Computed values

## α-Al2O3 in R-3c, C on O's site next to interstitial H, charge 0, C1 symmetry
PBEsol at r2SCAN's lattice results
length of the defect's H-C bond: 1.102 Å

## 2H-MoS2 in P6_3/mmc, C_S-H_i, 2H polytype, lattice parameters from experiment, C3v defect in the -1 charge state
PBEsol results
length of the defect's H-C bond: 1.103 Å

## baddeleyite-type HfO2, C_O-H_i, C1-symmetric defect at the 3-fold O site, q = +1
RPBE at r2SCAN's lattice results
length of the defect's H-C bond: 1.089 Å

## 4H-SiC in P6_3mc, Mg_Si-H_i, 4H, q = -1, Cs symmetry
PBEsol at r2SCAN's lattice results
length of the defect's H-C bond: 1.113 Å

## cubic diamond (C), H_i-H_i, defect charge 0, point group C3v
r²SCAN results
length of the 2nd shortest H–C bond at the defect center: 1.020 Å
smallest bond length r(H–C) at the defect centre: 1.012 Å
total spin magnetic moment: 0 Bohr magnetons

## h-BN, C_B-H_i, C3v-symmetric defect of charge 0, computed at the measured unit-cell dimensions
PBEsol results
length of the defect's H-C bond: 1.104 Å